Calculated properties

When Sr2Mg3Ir2 [#12] is calculated with r2SCAN, the Bader volume averaged over Sr sites is 21.1 Å³, the Bader volume averaged over Mg sites is 10.7 Å³ and the Bader volume averaged over Ir sites is 45.9 Å³. When strontium nitride fluoride (Sr2NF) [#141] is calculated with r2SCAN, the magnitude of e²qQ/h at the N site is 0.512 MHz, the highest NQR transition frequency for N is 0.384 MHz, the principal EFG component V_zz at the F site is 0.31 ×10²¹ V/m² and the EFG asymmetry parameter η at the F site is 0.00. We ran r2SCAN on Ba3Ga2Al2 [Immm] and found that its E_f is -0.4 eV atom⁻¹. When Ca4Ce3PuN8 [#166] is calculated with r2SCAN, the Ce local moment is 0.05 μ_B and the Pu local moment is 3.62 μ_B. When SrFeSn(PO4)3 [#148] is calculated with HSE06, the calculated energy gap is 4.3 eV. We ran r2SCAN+rVV10 on C11H6ClN4O3Re [#2] and found that its number of 2p electrons per nitrogen atom in filled states is 3.3, its occupied N 2p band center relative to the valence band maximum is -5.01 eV, its number of 1s electrons per hydrogen atom in filled states is 0.6, its occupied H 1s band center relative to the valence band maximum is -6.56 eV, its number of 3p electrons per chlorine atom in filled states is 5.6 and its occupied Cl 3p band center relative to the valence band maximum is -1.75 eV. We ran r2SCAN+rVV10 on NpOCl [#166] and found that its average Bader charge of Np is 2.10 e, its average Bader charge of O is -1.36 e and its average Bader charge of Cl is -0.73 e. When Ca2UMoO6 [#146] is calculated with r2SCAN+U shifted to the HSE06 gap, the n_∞ is 2.18, the high-frequency dielectric constant ε_∞ is 4.76, the n(589 nm) is 2.33, the static electronic birefringence is 0.006, the birefringence at 589 nm is 0.004 and the direct absorption onset at α = 1 μm⁻¹ is 2.68 eV.